{"formula": "zinc-blende InP", "sg": "F-43m", "case": "O on P's site next to Si on In's site, charge +2", "xc": "r²SCAN", "remark": "such values missed their lab check, which had only other elements; one k-point can split like atoms by about 0.3 eV", "initial-state In 3d binding-energy shift from the perfect crystal (mean over 2 atoms 4.2 Å from the defect's centre) [eV]": 0.53, "initial-state P 2p binding-energy shift from the perfect crystal (mean over 2 atoms 4.7 Å from the defect's centre) [eV]": 0.58, "initial-state In 3d binding-energy shift from the perfect crystal (mean over 2 atoms 4.9 Å from the defect's centre) [eV]": 0.42}